DFT (r2SCAN) run on Lu15InZr16O56 (No. 5) finished: mean atomic volume = 15.7 Å³ per atom
r2SCAN+rVV10 run on Te-I, (10-10) surface plane finished: surface energy γ = 0.23 J m⁻²
DFT (r2SCAN) run on LiLaAuGe2 (No. 119) finished: E_f = -0.78 eV atom⁻¹
hybrid DFT (HSE06) run on Hg(OH)F (P212121) finished: calculated E_g^dir = 3.03 eV, calculated SOC-corrected band gap = 2.60 eV
DFT (r2SCAN) run on Y2Be2FeSi2O10 (No. 14), neutral O vacancy finished: net magnetic moment of the vacancy supercell relative to the pristine supercell = 0.00 μB
derived from HSE06, and from the study of doping limits (r2SCAN+rVV10, against HSE06's band edges) run on CaCd2Sb2 (No. 164) finished: width of the Fermi-level window between the doping limits = 1.39 eV
DFT (r2SCAN) run on TlMn4S8 (No. 166) finished: mass density = 3.67 g cm⁻³, decomposition energy ΔE_d (compound minus competing phases) = 0 meV atom⁻¹, energy of cohesion = 3.74 eV atom⁻¹, N(E_F) = 0.42 per eV per atom
hybrid DFT (HSE06) run on KCu2NbS4 (No. 40) finished: calculated electronic band gap = 2.73 eV